First-principles data

UN [No. 225] / rev-vdW-DF2 / ΔH_f: -1.46 eV per atom; vs experiment: formation enthalpy -294.8 kJ/mol (NaCl type, 298 K)